| formula | symmetry | system | method | remark | result |
|---|---|---|---|---|---|
| AlSc₂N₃ | P3̄m1, No. 164 | point defect V_{Sc}⁰ (site 3 of 3), calculated in a cell of 48 atoms | PBE | - | mean outward shift of the defect site's first shell of neighbours 0.112 Å; largest shift of a host atom 0.113 Å |
| magnesite (magnesium carbonate) | R3̄c, No. 167 | point defect V_{O}⁰, calculated in a cell of 30 atoms | PBEsol | - | mean outward shift of the defect site's first shell of neighbours -0.179 Å; largest shift of a host atom 0.180 Å |
| Si₂GeN₄ | P1, No. 1 | point defect V_{N}⁰ (site 6 of 16), calculated in a cell of 28 atoms | r2SCAN | - | mean outward shift of the defect site's first shell of neighbours -0.033 Å; largest shift of a host atom 0.212 Å |
| Y₃LaP₄ | I4/mmm, No. 139 | point defect V_{Y}⁰ (site 2 of 2), calculated in a cell of 32 atoms | PBE | - | mean outward shift of the defect site's first shell of neighbours 0.080 Å; largest shift of a host atom 0.105 Å |
| SnGe₃Se₂Te₂ | P1, No. 1 | point defect V_{Ge}⁰ (site 3 of 3), calculated in a cell of 32 atoms | PBEsol | - | mean outward shift of the defect site's first shell of neighbours 0.037 Å; largest shift of a host atom 0.283 Å |
| Ti₅CN₄ | R3̄m, No. 166 | point defect V_{N}⁰ (site 1 of 2), calculated in a cell of 40 atoms | PBE | - | mean outward shift of the defect site's first shell of neighbours 0.062 Å; largest shift of a host atom 0.068 Å |
| Al₃GaIn₂P₆ | Cm, No. 8 | point defect V_{Al}⁰ (site 2 of 2), calculated in a cell of 36 atoms | PBE | - | mean outward shift of the defect site's first shell of neighbours -0.022 Å; largest shift of a host atom 0.303 Å |
| W3MoSi8 | Cmmm | neutral Si vacancy (next to 3 Mo, 5 Si and 2 W), 36-atom cell | PBE | - | mean outward shift of the defect site's first shell of neighbours -0.026 Å; largest shift of a host atom 0.163 Å |
| MoAsI | P6₃mc, No. 186 | point defect I_{Mo}⁰, calculated in a cell of 24 atoms | rev-vdW-DF2 | - | mean outward shift of the defect site's first shell of neighbours 0.301 Å; largest shift of a host atom 0.979 Å |
| AlIn3NSb3 | R3m | neutral In-on-Al antisite, under +1.2% of biaxial strain in the (0001) plane (on the ordered crystal's own axes), 32-atom cell | PBEsol | doubtful: the result may have an error that comes from the set-up or the analysis | mean outward shift of the defect site's first shell of neighbours 0.075 Å |
| Hf2ZrTiN4 | C2/m | neutral Ti vacancy, 32-atom cell | r2SCAN | - | mean outward shift of the defect site's first shell of neighbours 0.108 Å; largest shift of a host atom 0.114 Å |
| GeSi₅ | I4̄m2, No. 119 | point defect V_{Si}⁰ (site 2 of 3), calculated in a cell of 30 atoms | PBE | - | mean outward shift of the defect site's first shell of neighbours -0.255 Å; largest shift of a host atom 0.340 Å |
| TaWTe4 | P-6m2 | neutral Te vacancy (next to 3 Ta), 24-atom cell | rev-vdW-DF2 | - | mean outward shift of the defect site's first shell of neighbours -0.219 Å; largest shift of a host atom 0.274 Å |
| PdPt₇GeSi₇ | Pm, No. 6 | point defect V_{Si}⁰ (site 4 of 5), calculated in a cell of 32 atoms | r2SCAN | - | mean outward shift of the defect site's first shell of neighbours 0.008 Å; largest shift of a host atom 0.136 Å |
| arsenic telluride (As₂Te₃) | C2/m, No. 12 | point defect V_{Te}⁰ (site 1 of 3), calculated in a cell of 30 atoms | PBE+D3(BJ) | - | mean outward shift of the defect site's first shell of neighbours 0.052 Å; largest shift of a host atom 0.105 Å |
| Zn₂MgTe₃ | P3m1, No. 156 | point defect Zn_{Te}⁰ (site 5 of 6), calculated in a cell of 36 atoms | r2SCAN | - | mean outward shift of the defect site's first shell of neighbours -0.094 Å; largest shift of a host atom 0.155 Å |
| cobalt disilicide (CoSi₂) | I4/mmm, No. 139 | point defect V_{Si}⁰, -1.2% biaxial strain in the (001) plane, 24-atom supercell | PBE | - | mean outward shift of the defect site's first shell of neighbours -0.018 Å; largest shift of a host atom 0.047 Å |
| Ga₅PAs₄ | Cm, No. 8 | point defect P_{Ga}⁰ (site 5 of 5), calculated in a cell of 30 atoms | PBE | - | mean outward shift of the defect site's first shell of neighbours 0.036 Å; largest shift of a host atom 0.064 Å |
| Mg2CdZnO4 | P4/mmm | neutral O vacancy (next to 2 Cd and 4 Mg), 32-atom cell | r2SCAN | - | mean outward shift of the defect site's first shell of neighbours -0.085 Å; largest shift of a host atom 0.650 Å |
| MoWS₄ | R3m, No. 160 | point defect V_{W}⁰, calculated in a cell of 24 atoms | PBE+D3(BJ) | - | mean outward shift of the defect site's first shell of neighbours -0.009 Å; largest shift of a host atom 0.062 Å |
| Mo₂SeTe₃ | P3m1, No. 156 | point defect Se_{Te}⁰ (site 1 of 3), calculated in a cell of 24 atoms | rVV10 | - | mean outward shift of the defect site's first shell of neighbours -0.044 Å; largest shift of a host atom 0.044 Å |
| NiPdSi₂ | Pmn2₁, No. 31 | point defect V_{Si}⁰ (site 2 of 2), calculated in a cell of 32 atoms | PBEsol | - | mean outward shift of the defect site's first shell of neighbours -0.017 Å; largest shift of a host atom 0.170 Å |
| Hf₄CN₃ | I4/mmm, No. 139 | point defect V_{N}⁰ (site 1 of 2), calculated in a cell of 32 atoms | r2SCAN | - | mean outward shift of the defect site's first shell of neighbours 0.040 Å; largest shift of a host atom 0.049 Å |
| GeSi₁₁ | P3m1, No. 156 | point defect V_{Ge}⁰, calculated in a cell of 48 atoms | PBE | - | mean outward shift of the defect site's first shell of neighbours -0.121 Å; largest shift of a host atom 0.226 Å |
| demicheleite-(Br) (bismuth sulfobromide) | Pnma, No. 62 | point defect S_{Br}⁰, calculated in a cell of 24 atoms | r2SCAN+D3(BJ) | - | mean outward shift of the defect site's first shell of neighbours -0.063 Å; largest shift of a host atom 0.087 Å |
| GaAl3O6 | R3 | neutral Al vacancy (site 3 of 3), 40-atom cell | PBEsol | - | mean outward shift of the defect site's first shell of neighbours 0.165 Å; largest shift of a host atom 0.305 Å |
| SnGeSi₁₄ | P4̄m2, No. 115 | point defect Si_{Sn}⁰, calculated in a cell of 64 atoms | PBE | - | mean outward shift of the defect site's first shell of neighbours -0.175 Å; largest shift of a host atom 0.175 Å |
| Nb₂TaTiN₄ | P3m1, No. 156 | point defect V_{N}⁰ (next to 3 Nb and 3 Ta), calculated in a cell of 32 atoms | r2SCAN | - | mean outward shift of the defect site's first shell of neighbours 0.018 Å; largest shift of a host atom 0.020 Å |
| In2Ga2Se3Te | P1 | neutral Se-on-Te antisite, under +1% of biaxial strain in the (100) plane (on the ordered crystal's own axes), 32-atom cell | PBE+D3(BJ) | - | mean outward shift of the defect site's first shell of neighbours -0.071 Å; largest shift of a host atom 0.087 Å |
| Ti₂WNbO₈ | Cmmm, No. 65 | point defect V_{O}⁰ (next to 1 Nb and 2 Ti), calculated in a cell of 24 atoms | PBEsol | - | mean outward shift of the defect site's first shell of neighbours 0.318 Å; largest shift of a host atom 0.358 Å |
| Pd3Ga7 | Im-3m | neutral Ga-on-Pd antisite, 40-atom cell | r2SCAN | - | mean outward shift of the defect site's first shell of neighbours 0.095 Å; largest shift of a host atom 0.188 Å |
| cristobalite-like boron phosphate | - | point defect V_{B}⁰, calculated in a cell of 30 atoms | r2SCAN | - | mean outward shift of the defect site's first shell of neighbours 0.111 Å; largest shift of a host atom 0.193 Å |